Simulation summary

- monoclinic NaSnF2Cl (0 1 0) surface in P21/m, No. 11, 9.9 Å film: LDA ionization potential 6.0 eV
- orthorhombic ZnGaNO in Pca21, No. 29, phosphorus at the nitrogen position, 1 in 8: HSE06 ΔE_sub 1.5 eV
- rhombohedral LuScC3N6 in R3, No. 146: PBEsol compression modulus 79 GPa
- Sn2GeBr6 in P-31m: rev-vdW-DF2 C44 6.36 GPa, Poisson's ratio (Voigt–Reuss–Hill average) 0.299, reciprocal of the direction-averaged inverse hole effective mass 0.713 m0
- LiSr2Fe2N3 in C2/c, neutral Fe-on-Sr antisite, 32-atom cell: PBEsol density of states within about 0.4 eV of the Fermi energy 0.403 states/eV per atom, spin polarization ratio near the Fermi energy -8.79 %, M_tot per cell 2.398 μB, largest local magnetic moment (spin contribution) 2.186 μB
- triclinic barium tin telluride (Ba2SnTe3) in P-1, No. 2, phosphorus at the tellurium position (5-fold site), 1 in 18: HSE06 (remark: doubtful: the cells may differ in a second way, such as a distortion that only some of them made, so their differences needn't come from the stated change) ΔE_sub 2.1 eV
- tetragonal beryllium copper iodide (BeCu2I4) in I-42m, No. 121, (1 0 1) surface, 21.0 Å film: r²SCAN+D4 surface energy 0.2 J m-2
- rhombohedral sodium samarium telluride (NaSmTe2) in R-3m, No. 166, (11-20) surface, 4.5 Å film: PBEsol surface energy 0.5 J m-2